compound & method & work of separation [J/m²] & shortest distance across [Å] & interface dipole [eV] \\
\hline
P63mc ZnS(0001)A [4H polytype] on P41212 TeO2(110) & r2SCAN+rVV10 & 0.95 & 1.89 & -0.03 \\